DFT-r2SCAN gives an O atom (bonded to 1 In, 1 Ga and 2 Zn; to 1 In, 1 Ga and 1 Zn without the defect; 3.48 Å from the defect) at interstitial H (charge -1; as a hydroxyl; nearest metals Zn at 2.7 Å, In at 2.7 Å, Ga at 3.0 Å, Ga at 3.1 Å and In at 3.2 Å) in underdense amorphous InGaZnO4 of density 5.24 g/cm³ (remark: not checked against measurements; a learned potential made the glass; metals trap two of the electrons, and in HSE06 such forms are almost never as stable as charge +1; includes a lasting rearrangement of the glass; without the cell's charged background, about 0.2 eV higher per unit of positive charge; with the core hole its sign may differ) an initial-state O 1s core-level binding energy shift relative to the O average in the defect-free film of 0.04 eV and an initial-state O 1s core-level shift (CLS) from the same atom's binding energy in the pristine structure of 0.02 eV.